Calculated properties

When ZrSi₅N₈ [R-3m, rhombohedral] is calculated with GFN1-xTB (tight binding), the mean atomic volume is 9.5 Å³ per atom.